Computed values

Compound	Symmetry	Case	Method	Remark	Result
Ga5Sr6N	R-3c	In substituting for Ga (InGa) (3-fold site), substitution level 1/10	optB86b-vdW	-	D(E) averaged from about 0.4 eV below to about 0.4 eV above E_F 0.426 states/eV per atom
MnTiSb(100) surface	Pnma	13.4-Å-thick slab	PET-OMat-S (machine-learned potential)	-	surface energy 1.01 J m⁻²
Ta2Nb2C5	Cm	-	DFT (LDA)	doubtful: it includes the strain energy of another functional's geometry	energy relative to the composition-weighted average of Ta4C5 and Nb4C5 in their I4/m forms 0.802 meV atom⁻¹
Fe2Yb(10-10) surface	P63/mmc	8.6-Å-thick slab	DFT (PBEsol)	-	average distance from each atom to its closest neighbor 2.531 Å; separation of the film's two opposite outermost atomic planes 7.782 Å; shortest interatomic distance 2.311 Å
ZnAg4Cu2O8	I4/mmm	-	DFT (LDA)	doubtful: it includes the strain energy of another functional's geometry	energy relative to the composition-weighted average of Cu6ZnO8 and Ag6ZnO8 in their Fm-3m forms 0.092 meV atom⁻¹
RhNb4Ti4	I4/mmm	-	DFT (r2SCAN)	-	calculated band gap E_g 0.00 eV
Mo5Si3	C2/c	Fe substituting for Si (FeSi) (next to 8 Mo and 2 Si), substitution level 1/12	MACE-MPA-0 (machine-learned potential)	-	substitution energy E_sub 0.81 eV
Ga2HgS2Se2	P1	neutral S-site vacancy (VS) (site 2 of 2), 35-atom supercell, referenced to the pure elements	DFT (r2SCAN)	-	ΔE_f 2.18 eV
Sn2TaHf2Se10	C2/m	-	rVV10	-	average volume per atom 26.2 A^3/atom
GaCsBr4(100) surface	Pnma	6.1-Å-thick slab	DFT (r2SCAN)	-	average distance from each atom to its closest neighbor 2.566 Å; separation of the film's two opposite outermost atomic planes 5.135 Å; shortest interatomic distance 2.325 Å
Hf2NbVN4	Cm	-	PET-OMat-S (machine-learned potential)	without LO-TO splitting	highest phonon wavenumber at q = 0 (without LO–TO splitting) 646 1/cm
Ni2CoRu(11-20) surface	R-3m	5.1-Å-thick slab	DFT (PBEsol)	-	average distance from each atom to its closest neighbor 2.365 Å; separation of the film's two opposite outermost atomic planes 3.658 Å; shortest interatomic distance 2.309 Å